Simulation summary

According to PBEsol, AlN2Sc (space group R-3m) (under 4 GPa pressure) has a static relative permittivity of 30. According to PBEsol, CAS2 (CaAl2Si2O8) (space group P-3) has a static relative permittivity of 7. In the lab, CaAl2Si2O8 (P-1) shows a static permittivity of 7.4 (ceramic, at microwave frequency). At the PBEsol level, Ba2HFCl2 (space group P-4m2) (on the lattice of Sr2HFCl2) shows a static relative permittivity of 7. According to PBEsol, Cd2S3Se3Zn4 (space group P3m1) (remark: doubtful) has a static relative permittivity of 10. According to SOGGA11, CdTe (space group P42/mnm) has a static relative permittivity of 9. When CdTe (zincblende, F-43m) is measured, the static permittivity is 10.2 (300 K). According to r2SCAN, Al5AsGaP5 (space group Cm) (under biaxial strain of +1% in the (001) plane) has a static relative permittivity of 10. According to PBEsol, pyrite-type GeN2 (under 5 GPa pressure) has a static relative permittivity of 15. According to r2SCAN, CaO3 (space group Aea2) has a static relative permittivity of 9. According to PBEsol, Ba2LaO6Ta (space group C2/m) has a static relative permittivity of 40. When Ba2LaO6Ta (phase not stated) is measured, the static permittivity is 37.1 (ceramic, microwave frequency). At the PBEsol level, Al4As3GaP2 (space group I-4m2) (ε_[110] = +1.5%, uniaxial) shows a static relative permittivity of 12. According to PBEsol, AcAgOSe (space group P4/nmm) (+1.5% (110) biaxial strain, out-of-plane dimension fixed) (remark: doubtful) has a static relative permittivity of 22. According to r2SCAN, Br3CsGa (space group C2/m) has a static relative permittivity of 5.